First-principles data

## aqueous equilibrium [Zr(OH)2(H2O)6]²⁺ + Cl⁻ + H⁺ ⇌ [ZrCl(OH)(H2O)6]²⁺ + H2O
PBE0-D3(BJ)/SMD//B3LYP-D4 with no outer waters and a literature proton hydration energy results
remark: not checked against measurements, and ωB97M-V/SMD's mean absolute error on binding constants is 8.1 log units
base-10 logarithm of the equilibrium constant at 25 °C: 7.7